r2SCAN+rVV10 predicts that the band of the symmetric Si-O stretch of O bonded to C and Si (the higher in wavenumber of 2 such; one mode per cell) at the reacting site after the step Si-H* + SiPh(OMe)3 → Si-SiPh(OMe)2* + MeOH on Si(100)-(2×1), with one H on each dimer atom (1.2 nm² cell) (remark: not checked against measurements; the product may have lower forms) has an infrared intensity I_⊥ (per cell, field perpendicular to the surface plane) of 2.7 km/mol.
DFT-r2SCAN gives substitutional C on an O site near the amorphous SiO2/amorphous InGaZnO4 interface (d_int = 6.7 Å (in a-InGaZnO4, from interface #2)) (remark: one site in one model; one charge is only metastable; the glass itself may hold the carrier; includes a wider rearrangement of the stack; an unsure charge correction; its depth differs with its charge; the same calculation in HSE06 missed its lab check) a defect level (+6/+4) above E_V of a-InGaZnO4 of 1.59 eV.
rev-vdW-DF2 gives Mg-for-N substitution at one site 2.4 Å below the N-terminated epsilon-TaN(10-11) surface (Mg does not stay on-site when relaxed) (remark: this method missed its lab check on pure metals; metastable, as the impurity lies over 1 eV lower away from the site; reference state: metastable, as a structure with a displaced host atom lies over 1 eV lower) an impurity segregation energy, E(this site) − E(same site type 4.8 Å deep) of -1.76 eV.
rev-vdW-DF2//r2SCAN+rVV10 gives the reaction SiH3CH3(g) → SiH2CH3* + H* (dissociative adsorption; SiH2CH3 goes to the C atom and H to the Si atom) at two bonded surface atoms (bare Si and bare C) on 4H-SiC(11-20) passivated with hydrogen except at the sites involved (lateral cell size 1.07 nm²) (remark: r2SCAN+rVV10 missed its lab check on barriers) an activation energy from the adsorbed state of 0.26 eV, a ΔE‡ relative to separated reactants of -0.31 eV, a ΔE‡_rev of 2.28 eV and an overall barrier height, max(E_j − E_i) over all states i and later states j of 0.26 eV.
harmonic transition-state theory on r2SCAN+rVV10//rev-vdW-DF2 predicts that the reaction RhCl(CO)2* → Rh(CO)2* + Cl* on Al/Rh-terminated RhAl(110) precovered with 15.8 Rh per nm² (1.01 nm² cell) (remark: the same calculation in rev-vdW-DF2 missed its lab check on clean surfaces' barriers; may be too fast, as any rise to the separated fragments isn't counted) has a log10 γ at 300 °C, γ = reaction probability per gas-surface collision of 0.0.
DFT-HSE06 predicts that substitutional Ta on an Hf site near the amorphous HfO2/amorphous SiO2 interface (interface 2, depth 0.1 Å into a-HfO2, 7 oxygen neighbors) (remark: one site in one model; the glass itself may hold the carrier; includes a wider rearrangement of the stack; not converged with the cell's size; this method missed its lab check; includes rebonding) has a vertical transition level relative to the a-HfO2 valence band maximum, q = -4 → -3 of 3.77 eV, a relaxation energy after the vertical transition from charge -4 to -3 of 1.74 eV and a mass-weighted distortion ΔQ (-3/-4) of 19.1 amu^½ Å.
ωB97M-V/SMD//B3LYP-D4 gives aqueous cleavage of the Ge-O bond of Ge(OH)F2-OSiH3 (a cluster model of SiGe's oxide) by H2O2 with its O-O bond intact (plus 3 explicit H2O, etchant conc. 1 M, proceeding associatively) (remark: this method missed its lab check) a ΔE_el(separated reactants → reactant complex) of -38.0 kJ mol⁻¹, an E_el(INT1, adduct) − E_el(separated reactants) of -53.2 kJ mol⁻¹, an E_el(TS2, H transfer) − E_el(separated reactants) of -50.6 kJ mol⁻¹, a relative electronic energy of the second intermediate (adduct, separated reactants set to zero) of -58.8 kJ mol⁻¹, an electronic energy of the third transition state (formation of the Ge–O bond) with respect to the isolated reactants of -33.8 kJ mol⁻¹ and an electronic energy change from the isolated reactants to intermediate 3 (adduct) of -50.4 kJ mol⁻¹.
DFT-HSE06 predicts that the complex formed by yttrium substituting for aluminum and gallium substituting for aluminum (YAl–GaAl) in α-aluminum(III) oxide (charge +1, spin 1/2, about C1 symmetry, nucleus: O with 2 Al at 1.86 to 1.94 Å, 1 Ga at 1.94 Å and 1 Y at 2.13 Å, 2.32 Å from the atom with the most spin) has an isotropic ¹⁷O HFCC of -29.8 MHz, an anisotropic ¹⁷O hyperfine coupling constant b (A∥ = a + 2b) of -22.7 MHz, a C_Q(¹⁷O) of 2.74 MHz, a η_EFG of 0.69, a site spin magnetisation (Voronoi-cell integration) of 0.129 electrons and a spin-up minus spin-down s occupation in the atom's PAW sphere of 0.005 electrons.
RPBE//rev-vdW-DF2 predicts that the reaction Ti(N(CH3)2)3(Cp)* → Ti(cyclo[CCHCHCHCH])(N(CH3)2)3* + H* on Si-terminated C54-TiSi2(111) precovered with 2.8 (Cp) per nm² (lateral cell area: 1.82 nm²) has an E_TS relative to the gas-phase reactant of 3.58 eV.
ωB97M-V//r2SCAN+rVV10 gives the reaction Sc(tfac)2* + F* + Htfac(g) → Sc(tfac)3* + HF(g) (tfac = trifluoroacetylacetonate) at a top Sc atom (originally bonded to 5 F) on fivefold site of ScF3(100) (A = 1.62 nm² per surface cell) (remark: not checked against measurements; a state may be metastable; crowded by its periodic images; includes a rearrangement of the surface) a ΔE_uptake of the ligand of 1.35 eV.
LAK with a full core hole on r2SCAN geometries gives an O atom (neighbours In at 2.07 Å (which has 5 O), In at 2.07 Å (5 O), In at 2.15 Å (6 O)) in amorphous In-Ga-Zn oxide (In:Ga:Zn = 10:1:1) (defect-free, quenched sample 6, rearranged to a lower form, 1 eV broadening, energy scale calibrated to ZnO's measured peak) (remark: not checked against measurements; a learned potential made the glass) an O K-edge XANES peak height (absolute cross section, peak 1 of 3) of 0.95 Mb, an O K-edge absorption cross section at the 2nd of 3 peaks of 0.59 Mb and an O K-edge absorption cross section at the 3rd of 3 peaks of 0.65 Mb.
harmonic transition-state theory on optB88-vdW//rev-vdW-DF2 gives the elementary reaction Si3H8* → SiH3SiH2SiH2* + H* on Si-terminated WSi2(112) (tetragonal phase) at a preadsorbed Si coverage of 9.6 nm⁻² (lateral cell area: 1.24 nm²) (remark: the same calculation in rev-vdW-DF2 missed its lab check on clean surfaces' barriers) a log10 k_fwd (s⁻¹) at 200 °C of 7.6, a log10 k_fwd (s⁻¹) at 300 °C of 8.3, a log10 k_fwd (s⁻¹) at 400 °C of 8.8 and a log10 γ at 300 °C, γ = reaction probability per gas-surface collision of -1.1.
B3LYP-D4/C-PCM gives the first intermediate in the aqueous cleavage of the Si-Ge bond of Si(OH)2-Ge on an edge of a ten-atom cage cut from silicon and capped with H, as on a (100) face, with Si elsewhere (a cluster model of SiGe) by HF (3 further explicit waters, etchant at 1 mol/L, associative path; at this point: adduct) a Si-Ge bond distance (bond to the leaving group) of 2.616 Å, an interatomic distance between Si and F in the new bond of 1.741 Å and a new bond–leaving group bond angle of 177 deg.
r2SCAN+rVV10 gives a short-circuited TiN(111)/Al0.67Sc0.33N(0001)/TiN(111) capacitor with a wurtzite film and Ti-terminated electrodes (8 cation planes thick, ordered alloy with zigzag chains of the rarer cation, rock-salt TiN strained to fit the film, abrupt single-domain model, with 1/3 N removed and 1/3 O added for each outermost cation at its top interface) (remark: not checked against measurements; the electrode is strained by up to 5.6%; such voltages were far off in lab checks, mostly with the wrong sign) a built-in potential V_bi (n-type Schottky barrier at the top electrode minus that at the bottom, at D = 0) of -0.59 V.
DFT-r2SCAN predicts that P21/c Hf0.5Zr0.5O2 with 3.12% of the cations replaced by Ba, charge-balanced by O vacancies at 1.56% site concentration (epitaxial constraint: polar phase (001), biaxial strain +2%, orientation of lowest energy for this phase, 1 SQS, Zr16Hf15BaO63) (remark: not checked against measurements) has a relative energy (polar Pca2_1 film = 0) of -63.8 meV per formula unit.
DFT-HSE06 predicts that a nitrogen interstitial defect (N_{i}) in bixbyite diindium trioxide (N↑ − N↓ equivalent to 1 μB at q = +4 and 0 μB at q = +3, higher-lying local minimum at q = +3) (remark: the same atoms are lower as another defect; such values missed their lab check) has a ħΩ (charge +4, +4/+3 configuration coordinate) of 31 meV, a Franck–Condon shift d_FC in charge state +3, from the geometry of charge state +4 of 1.79 eV, a Huang-Rhys parameter for charge state +3, from the relaxed geometry of charge state +4 of 43 and a ħΩ (charge +3, +4/+3 configuration coordinate) of 40 meV.